Calculated properties

At the r2SCAN level, MgTiZn6 [P4/mmm] shows an EFG V_zz (Mg) of -0.14 ×10²¹ V/m², an asymmetry parameter of the electric field gradient at Mg of 0.00, a magnitude of C_Q(Mg) of 0.690 MHz, a highest Mg NQR frequency of 0.207 MHz, an EFG V_zz (Ti) of -0.17 ×10²¹ V/m² and an asymmetry parameter of the electric field gradient at Ti of 0.00. At the r2SCAN level, Sc2HfNi3 [Cmmm] shows a Sc 3d projected DOS at the Fermi level (states/eV per Sc atom) of 0.61, a Hf 5d projected DOS at the Fermi level (states/eV per Hf atom) of 0.67 and a Ni 3d projected DOS at the Fermi level (states/eV per Ni atom) of 0.50. According to r2SCAN, CoPd9Cu2 [P4/mmm] has a resistivity × MFP, worst axis of 9.01 ×10⁻¹⁶ Ω m² and a current spin polarisation P of 34 %. According to r2SCAN, Ta4NiSi [P4/mcc] has a ⟨ε_2^inter⟩ (800–2500 nm) of 40. According to r2SCAN, Zr2IrAs [P21/m] has a calculated band gap E_g of 0.00 eV. According to r2SCAN, Zr9Zn4O3 [P63/mmc] has a bulk modulus B of 136 GPa. At the r2SCAN level, MgTiNi2Bi2 [I-42d] shows a shear modulus G of 56.1 GPa, a Young's modulus of elasticity of 142 GPa, a Poisson's ratio (μ) of 0.26, a mass per unit volume of 8.86 g/cm³, a bulk modulus B of 99.6 GPa and a universal elastic anisotropy index of 0.01. At the r2SCAN level, Na2NpPuS4 [P2/m] shows a volume per atom of 24.0 Å³/atom. At the r2SCAN level, SrPt3Ag2 [P6/mmm] shows an EFG V_zz (Sr) of 1.85 ×10²¹ V/m², an asymmetry parameter of the electric field gradient at Sr of 0.00, a magnitude of C_Q(Sr) of 13.6 MHz, a highest Sr NQR frequency of 2.27 MHz, an EFG V_zz (Ag) of -14.7 ×10²¹ V/m² and an asymmetry parameter of the electric field gradient at Ag of 0.00. According to r2SCAN, Pd2Sn3 [P63/mmc] has a volume per atom of 21.5 Å³/atom. At the r2SCAN level, RbNa2B6O10Br [Pnma] shows an electron band mass of 0.54 m_0. According to r2SCAN+rVV10, BiCuP2Se6 [R-3] has an electron density-of-states effective mass of 0.29 m_0, a 300 K effective density of conduction-band states N_C of 3.9e+18 cm⁻³, an energy separation to the next conduction band of 0.15 eV, a hole effective mass of 1.3 m_0, a valence band DOS mass of 4.3 m_0 and an effective density of states for holes at T = 300 K of 2.2e+20 cm⁻³.